DFT results

When AlB<sub>3</sub>N<sub>4</sub> (Pm, No. 6) (shear strain of +1.8% between the [100] and [010] directions) is calculated with LDA, the electron effective mass m* is 0.63 m_e. When In<sub>5</sub>AlN<sub>6</sub> (Cm, No. 8) is calculated with MACE-MPA-0 (machine-learned potential), the atomic volume is 15.1 Å³/atom.